DFT results

Q: What does DFT (PBE) give for a thin (111)-oriented layer of ScIr3 intermetallic (about 9 Å thick, with Li for the outermost Sc)?
A: The work function is 4.73 eV.

Task: estimate the DFT (PBE) result for a (110) slab of cubic CoCuAl intermetallic (F-43m) (9.8 Å film).
Answer: work function 4.21 eV

Task: estimate the DFT (PBE) result for the (100) surface of WVO4 (Cmmm) (6.6 Å film).
Answer: work function 4.61 eV

Task: estimate the r2SCAN meta-GGA result for an orthorhombic palladium monosilicide(100) slab (11.1 Å film).
Answer: work function 4.88 eV

Q: What does DFT (PBEsol) give for a tetragonal potassium iron arsenide KFe2As2(101) slab (I4/mmm) (7.1 Å film)?
A: The work function is 3.98 eV.

Q: What does DFT (PBE) give for an anti-CdI2-type dititanium monoxide(10-10) slab (15.5 Å film)?
A: The work function is 3.62 eV.

Task: estimate the DFT (PBEsol) result for the (001) surface of CrF2 (P21/c) (9.4 Å film).
Answer: work function 4.44 eV

Q: What does DFT (PBEsol) give for a (001) slab of orthorhombic SrPtIn2 intermetallic (Cmcm) (4.0 Å film)?
A: The work function is 3.44 eV.

Task: estimate the revPBE result for a (10-10) slab of hexagonal WCu5 intermetallic (P6322) (7.8 Å film).
Answer: work function 3.83 eV

Task: estimate the DFT (PBE) result for a B20 cobalt monogermanide(001) slab (7.0 Å film).
Answer: work function 4.49 eV

Q: What does DFT (PBEsol) give for a thin (100)-oriented layer of lithium iron arsenide (about 8 Å thick, with Cd for the outermost Li)?
A: The work function is 4.47 eV.

Q: What does rev-vdW-DF2 give for an atomically thin sheet of tetragonal ordered FeS0.5Se0.5 (P4mm) (2 layers) (remark: doubtful)?
A: The work function is 5.02 eV.